DFT results

Task: estimate the r²SCAN+rVV10//rev-vdW-DF2 result for the dissociation of adsorbed WF into adsorbed W and F on Si-terminated tetragonal WSi2(112) (remark: this method puts whole depositions too far uphill).
Answer: reaction energy E_rxn, non-interacting separate adsorbates 0.50 eV

Task: estimate the HSE06 on r²SCAN geometries result for a Zn atom (bonded to 4 O; to 5 O without the defect; 2.52 Å from the defect) at an O vacancy (charge 0; the missing O was bonded to 1 In, 1 Ga and 2 Zn; nearest metals Ga at 1.6 Å, Zn at 1.9 Å, Zn at 2.5 Å, In at 2.5 Å and Ga at 3.5 Å) in a-InGaZnO4 model prepared by cooling at 3 K/ps (remark: such values missed their lab check; a learned potential made the glass).
Answer: ⁶⁷Zn NMR quadrupolar coupling parameter C_Q -31.9 MHz

Q: What does rev-vdW-DF2//PBE0-D3(BJ) give for the gas-phase reaction Al(C2H5)2(dmap) → Al(dmap) + CH3CH2CH2CH3 (dmap: 1-dimethylamino-2-propoxide) (remark: not checked against measurements)?
A: The ΔH_298K of reaction is 110.3 kJ mol⁻¹.

Q: What does HSE06 on r²SCAN geometries give for Ge (Fd-3m) with As on 3.12% of the Ge sites (1.4×10²¹ cm⁻³) (periodic array of neutral dopants, at the undoped r2SCAN lattice, no spin-orbit coupling, conduction band edge taken at L) (remark: this method missed its lab check; the band edge that is followed isn't the host's outermost in this method)?
A: The calculated Δ(E_C − E_V) of the pristine host with the same density n of jellium-compensated electrons is -0.025 eV.

Q: What does harmonic transition-state theory on RPBE//rev-vdW-DF2 give for the reaction Ni(CO)* → Ni* + CO* on Ni/Si-terminated NiSi(111) precovered with 13.0 Si per nm² (in-plane cell area 1.16 nm²) (remark: only an estimate, as no saddle converged)?
A: The log10 of the forward rate constant in s⁻¹ at 200 °C is -4.7, the log10 of the forward rate constant in s⁻¹ at 300 °C is -1.7, the log10 of the forward rate constant in s⁻¹ at 400 °C is 0.3 and the log₁₀(k_−1/s⁻¹), reverse step, per site with θ = 1 for each reacting adsorbate, T = 300 °C is 9.0.

Task: estimate the HSE06 (partly with r²SCAN force constants) + T-matrix and Boltzmann transport result for the point defect W_Al in sapphire (Al2O3) (charge state 0, 3 unpaired spins, isotropic average) (remark: the same calculation in r2SCAN missed its lab check; leaves out scattering by the defect's spin or reorientation; may not be converged in the phonon mesh).
Answer: concentration of defects at which the phonon thermal conductivity at room temperature falls by 10% 1.4e+19 per cm³ and concentration of defects at which the phonon thermal conductivity at room temperature falls by 50% 2.6e+20 per cm³

Q: What does PBE0-D3(BJ) on r²SCAN+rVV10 geometries give for one N2 molecule in organosilicate glass (SiCOH) with one methyl group to three Si (modelled as Si30C10O55H30) (remark: not checked against measurements; the glass is a bond-switching model; in some cells what the saddle joins is unconfirmed, or the top is approximate, as no saddle converged, or the barrier is only a lower bound for its path, or a structure isn't fully relaxed)?
A: The activation energy for diffusion, from the most stable site to the top of the easiest path through the glass (median of 5 cells) is 0.76 eV.

Q: What does HSE06 on r²SCAN+rVV10 geometries give for antipolar orthorhombic (Pbca) HfO2 doped with 9.38 cat.% Be, charge-compensated by oxygen vacancies on 4.69% of the O sites (fully relaxed, single Hf29Be3O61 SQS) (remark: not checked against measurements; the polar phase is strongly distorted; a more distorted form of the stress-free polar phase is lower)?
A: The ΔE_HOMO relative to the polar Pca2_1 phase, aligned at the anions is 0.10 eV and the E_CBM − E_CBM(polar Pca21 phase), aligned at the anions is 0.00 eV.

Q: What does LAK on r²SCAN geometries give for an O atom (bonded to 4 Zn at 1.94 to 2.03 Å) in a-Ga-Zn-O (cation ratio Ga:Zn = 1:5) (sample 1, generated by quenching, no defect introduced) (remark: such values missed their lab check; a learned potential made the glass)?
A: The ¹⁷O QCC (C_Q) is -1.91 MHz.

Task: estimate the hybrid DFT (HSE06) result for the point defect Bi_Si in α-quartz SiO2 (P3221) (overall spin moment 1 μB when the defect charge is 0, 0 μB when it is -1) (remark: one vibration describes it poorly; such values missed their lab check).
Answer: S (q = 0, from the q = -1 geometry) 46, effective phonon energy at charge 0, 0/-1 configuration coordinate 25 meV, S (q = -1, from the q = 0 geometry) 36, effective phonon energy at charge -1, 0/-1 configuration coordinate 28 meV and FWHM at 0 K of the luminescence from hole capture by a centre of charge -1 0.50 eV

Task: estimate the DFT (r2SCAN) result for the point defect H_i in wurtzite AlN (P63mc) (overall spin moment 0 μB when the defect charge is +1, 1 μB when it is 0, metastable arrangement when it is +1) (remark: one charge is never the lowest (negative U)).
Answer: total mass-weighted distortion ΔQ (+1/0) 1.96 amu^½ Å and largest single-atom relaxation between charge states +1 and 0 1.04 Å

Task: estimate the r²SCAN+rVV10 result for a free-standing (101) film of 5 cation layers cut from tetragonal (P42/nmc) HfO2 (indexed on a 3.6 × 3.6 × 5.2 Å cell, 2×1 cell, bare) (remark: not checked against measurements).
Answer: mean cation–anion bond length in cation layer 1 (numbered from the surface, average of the two faces) 2.155 Å, mean cation–anion bond length in cation layer 2 (numbered from the surface, average of the two faces) 2.150 Å and mean cation–anion bond length in cation layer 3 (numbered from the surface, average of the two faces) 2.151 Å

Task: estimate the harmonic transition-state theory on RPBE//rev-vdW-DF2 result for HCOOH(ads) → COOH(ads) + H(ads) on Mo(110) at a PhEt precoverage of 1.7 nm⁻² (1.75 nm² cell, PhEt: ethylbenzene) (remark: the barrier may be too high, as the path starts above the reactants' lowest state; the search may have missed a lower arrangement of the layer).
Answer: log10 of the forward rate constant in s⁻¹ at 200 °C 12.4, log10 of the forward rate constant in s⁻¹ at 300 °C 12.6, log10 of the forward rate constant in s⁻¹ at 400 °C 12.8 and log₁₀(k_−1/s⁻¹), reverse step, per site with θ = 1 for each reacting adsorbate, T = 300 °C 5.3

Q: What does HSE06 on r²SCAN geometries give for an In atom (with a share of the trapped electrons; neighbours O at 2.09, 2.20 and 2.27 Å; nearest metal In at 3.09 Å; 1.62 Å from the defect) at an O vacancy (charge 0; the missing O was bonded to 4 In; nearest metals In at 1.6 Å, In at 2.1 Å, In at 2.1 Å and In at 2.7 Å) in In2O3 (amorphous) (remark: such values missed their lab check, which had only other elements; a learned potential made the glass; it may ionize in a larger cell; the sign means little, as η is near 1)?
A: The ¹¹⁵In C_Q is -246 MHz and the EFG asymmetry parameter η is 0.93.

Task: estimate the DFT-PBEsol result for O-doped Σ5 (001) twist grain boundary in fcc Ir (one impurity atom per 0.74 nm²) (remark: only its sign in r2SCAN was checked against measurements).
Answer: solute-induced change in the work of separation per solute atom in the Rice-Wang model, solute staying where cleavage leaves it (negative = embrittling) -2.05 eV

Task: estimate the CCSD(T)//PBE0-D3(BJ) result for the gas-phase reaction SbCl3(NMe3) → SbCl3 + NMe3 (remark: not checked against measurements).
Answer: BDE at 298 K 61.8 kJ mol⁻¹